At the r²SCAN+rVV10 level, an inhibitor layer of butanethiol (bound by BuSH → C4H9S* + ½ H2) on H-covered Ru(0001) (1 ML, fcc sites) (1.57 nm² cell) (remark: this method missed its lab check on layers' densities and losses; this layer may not form) shows a differential adsorption reaction energy per molecule, 0 → 0.6 molecules/nm² (negative = exothermic) of -0.57 eV.